Q: What does scalar-relativistic r2SCAN give for an isolated C⁰–Fe⁰ atom pair (projectile: Fe, target: C at rest, energy: lab frame, scattering: classical, potential: repulsive part, state: lowest found) (remark: not checked against measurements)?
A: The nuclear stopping power per unit atomic number density at 565 eV is 291 eV Å², the nuclear stopping power per unit atomic number density at 1695 eV is 520 eV Å², the nuclear stopping power per unit atomic number density at 5649 eV is 807 eV Å² and the nuclear stopping power per unit atomic number density at 16948 eV is 990 eV Å².

Task: estimate the scalar-relativistic r2SCAN result for an isolated Xe⁰–Au⁰ atom pair (projectile: Xe, target: Au at rest, energy: lab frame, scattering: classical, potential: repulsive part, state: lowest found) (remark: not checked against measurements).
Answer: nuclear stopping power per unit atomic number density at 167 eV 472 eV Å², nuclear stopping power per unit atomic number density at 500 eV 941 eV Å², nuclear stopping power per unit atomic number density at 1667 eV 1840 eV Å² and nuclear stopping power per unit atomic number density at 5000 eV 3080 eV Å²

Task: estimate the scalar-relativistic r2SCAN result for an isolated V⁰–Hg⁰ atom pair (projectile: V, target: Hg at rest, energy: lab frame, scattering: classical, potential: repulsive part, state: lowest found) (remark: not checked against measurements).
Answer: nuclear stopping power per unit atomic number density at 125 eV 187 eV Å², nuclear stopping power per unit atomic number density at 376 eV 348 eV Å², nuclear stopping power per unit atomic number density at 1254 eV 648 eV Å² and nuclear stopping power per unit atomic number density at 3762 eV 1050 eV Å²

Task: estimate the scalar-relativistic r2SCAN result for an isolated pair of neutral Cs and Hg atoms (lowest electronic state found, classical scattering by the repulsive part of the potential, Cs striking Hg at rest, by laboratory energy) (remark: not checked against measurements).
Answer: nuclear stopping power per unit atomic number density at 166 eV 489 eV Å², nuclear stopping power per unit atomic number density at 499 eV 955 eV Å², nuclear stopping power per unit atomic number density at 1663 eV 1860 eV Å² and nuclear stopping power per unit atomic number density at 4988 eV 3120 eV Å²

Task: estimate the scalar-relativistic r2SCAN result for an isolated Na⁰–Cl⁰ atom pair (projectile: Cl, target: Na at rest, energy: lab frame, scattering: classical, potential: repulsive part, state: lowest found) (remark: not checked against measurements).
Answer: nuclear stopping power per unit atomic number density at 254 eV 314 eV Å², nuclear stopping power per unit atomic number density at 763 eV 507 eV Å², nuclear stopping power per unit atomic number density at 2542 eV 785 eV Å² and nuclear stopping power per unit atomic number density at 7626 eV 934 eV Å²

Task: estimate the scalar-relativistic r2SCAN result for an isolated Cl⁰–Cr⁰ atom pair (projectile: Cr, target: Cl at rest, energy: lab frame, scattering: classical, potential: repulsive part, state: lowest found) (remark: not checked against measurements).
Answer: nuclear stopping power per unit atomic number density at 247 eV 374 eV Å², nuclear stopping power per unit atomic number density at 740 eV 664 eV Å², nuclear stopping power per unit atomic number density at 2467 eV 1100 eV Å² and nuclear stopping power per unit atomic number density at 7400 eV 1500 eV Å²

Task: estimate the scalar-relativistic r2SCAN result for an isolated Ga⁰–Hg⁰ atom pair (projectile: Hg, target: Ga at rest, energy: lab frame, scattering: classical, potential: repulsive part, state: lowest found) (remark: not checked against measurements).
Answer: nuclear stopping power per unit atomic number density at 388 eV 714 eV Å², nuclear stopping power per unit atomic number density at 1163 eV 1390 eV Å², nuclear stopping power per unit atomic number density at 3877 eV 2600 eV Å² and nuclear stopping power per unit atomic number density at 11631 eV 4330 eV Å²

Q: What does scalar-relativistic r2SCAN give for an isolated P⁰–Se⁰ atom pair (projectile: Se, target: P at rest, energy: lab frame, scattering: classical, potential: repulsive part, state: lowest found) (remark: not checked against measurements)?
A: The nuclear stopping power per unit atomic number density at 355 eV is 514 eV Å², the nuclear stopping power per unit atomic number density at 1065 eV is 882 eV Å², the nuclear stopping power per unit atomic number density at 3550 eV is 1470 eV Å² and the nuclear stopping power per unit atomic number density at 10649 eV is 2060 eV Å².